First-principles data

| formula | space group | functional | result |
|---|---|---|---|
| zinc silicon nitride (ZnSiN2) | R3m | PBE+D3(BJ) | volume 10.5 Å³ per atom |
| HfSn2SiO8 | Cmm2 | HSE06@PBE | theoretical smallest direct gap 3.834 eV |